Simulation summary

DD-PBE0 on HSE06 geometries predicts that a complex of a substitutional S dopant and a substitutional Pt dopant in c-Si (charge +1, spin 1/2, about C1 symmetry, nucleus: Si with 4 Si at 2.35 to 2.37 Å, 3.86 Å from the atom with the most spin, mean of 2 alike) (remark: the isotropic part lacks core polarization) has an isotropic part of the ²⁹Si hyperfine tensor of -34.0 MHz and an anisotropic ²⁹Si hyperfine constant b (A∥ = a + 2b) of -4.55 MHz. DFT-HSE06 predicts that a complex of N incorporated on the C sublattice and B incorporated on the C sublattice in 3C-SiC (3C polytype, charge +1, spin 1/2, about Cs symmetry, nucleus: Si with 3 C at 1.87 to 1.90 Å and 1 B at 1.98 Å, 1.98 Å from the atom with the most spin, mean of 2 alike) (remark: the isotropic part lacks core polarization) has an isotropic part of the ²⁹Si hyperfine tensor of -18.9 MHz and an anisotropic ²⁹Si hyperfine constant b (A∥ = a + 2b) of -17.5 MHz.